Calculations on La2Ga3Ge [P-6m2] with r2SCAN yield a crystal density of 6.58 g/cm^3.